First-principles data

F<sub>6</sub>HgScTl (P312, trigonal) was studied in r²SCAN shifted to the HSE06 gap, where its index of refraction at 589 nm for light polarized perpendicular to the c-axis equals 1.65 and its index of refraction for c-polarized light (589 nm) equals 1.62.
Ba3Mn2RuO9 (R3m) was studied in r²SCAN+U shifted to the HSE06 gap, where its index of refraction at 589 nm for light polarized perpendicular to the c-axis equals 2.46 and its index of refraction for c-polarized light (589 nm) equals 2.75.
Within r²SCAN shifted to the HSE06 gap, Br<sub>4</sub>Hg<sub>7</sub>P<sub>6</sub> (P2<sub>1</sub>/c, monoclinic) is found to have a n (λ = 589 nm, E at 7° to c) of 3.07, a refractive index (589 nm, nearly ⊥ bc plane) of 3.09 and an index of refraction for b-polarized light (589 nm) of 3.10.
Within r²SCAN+rVV10 shifted to the HSE06 gap, C4HN7O3 (P21/c) is found to have a refractive index at 589 nm for light polarized nearly perpendicular to the ab plane of 1.70, an index of refraction for b-polarized light (589 nm) of 1.91 and a principal refractive index at 589 nm (3° from a) of 2.26.
Within r²SCAN+rVV10 shifted to the HSE06 gap, Cs<sub>3</sub>O<sub>4</sub>Sb (Pnma, orthorhombic) is found to have a refractive index n along [100] at λ = 589 nm of 1.74, an index of refraction for b-polarized light (589 nm) of 1.74 and an index of refraction for c-polarized light (589 nm) of 1.75.
Within r²SCAN+rVV10 shifted to the HSE06 gap, BaCs<sub>2</sub>S<sub>4</sub>Th (P2/m, monoclinic) is found to have a n (λ = 589 nm, E at 38° to c) of 2.13, an index of refraction for b-polarized light (589 nm) of 2.21 and a principal refractive index at 589 nm (20° from a) of 2.23.
Within r²SCAN shifted to the HSE06 gap, Ca3Th2PuN6 (C2/m) is found to have a refractive index at 589 nm for light polarized nearly perpendicular to the ab plane of 2.74, a n (λ = 589 nm, E at 3° to b) of 3.08 and a principal refractive index at 589 nm (10° from a) of 3.41.
Within r²SCAN shifted to the HSE06 gap, AlCuSSe (Cc, monoclinic) is found to have an index of refraction for c-polarized light (589 nm) of 2.56, an index of refraction for b-polarized light (589 nm) of 2.59 and an index of refraction for 589 nm light polarized perpendicular to the bc-plane of 2.61.
Within r²SCAN+rVV10 shifted to the HSE06 gap, Br<sub>6</sub>CsLaMg (P-31c, trigonal) is found to have an index of refraction at 589 nm for light polarized perpendicular to the c-axis of 1.73 and an index of refraction for c-polarized light (589 nm) of 1.71.
Fr<sub>3</sub>LaNb<sub>2</sub>O<sub>8</sub> (P-3m1, trigonal) was studied in r²SCAN shifted to the HSE06 gap, where its index of refraction at 589 nm for light polarized perpendicular to the c-axis equals 1.86 and its index of refraction for c-polarized light (589 nm) equals 1.88.
Within r²SCAN shifted to the HSE06 gap, Ti2Pd2GaBi (I-42d) is found to have an index of refraction at 589 nm for light polarized perpendicular to the c-axis of 5.01 and an index of refraction for c-polarized light (589 nm) of 4.54.
Within r²SCAN+U+rVV10 shifted to the HSE06 gap, K3Fe2Cl9 (P-3m1) is found to have an index of refraction at 589 nm for light polarized perpendicular to the c-axis of 2.04 and an index of refraction for c-polarized light (589 nm) of 2.01.
Sr2BiI (R-3m) was studied in r²SCAN+rVV10 shifted to the HSE06 gap, where its index of refraction at 589 nm for light polarized perpendicular to the c-axis equals 3.06 and its index of refraction for c-polarized light (589 nm) equals 3.11.
INaNi<sub>2</sub>O<sub>6</sub> (R3, rhombohedral) was studied in r²SCAN+U shifted to the HSE06 gap, where its index of refraction at 589 nm for light polarized perpendicular to the c-axis equals 1.99 and its index of refraction for c-polarized light (589 nm) equals 1.98.
Ga2Sn2Se5 (Pna21) was studied in r²SCAN+rVV10 shifted to the HSE06 gap, where its refractive index n along [100] at λ = 589 nm equals 3.40, its index of refraction for b-polarized light (589 nm) equals 3.69 and its index of refraction for c-polarized light (589 nm) equals 4.19.
Within r²SCAN+U shifted to the HSE06 gap, Co<sub>4</sub>MgO<sub>8</sub> (C2/m, monoclinic) is found to have a refractive index at 589 nm for light polarized nearly perpendicular to the ab plane of 2.62, a principal refractive index at 589 nm (9° from a) of 2.92 and an index of refraction for b-polarized light (589 nm) of 2.99.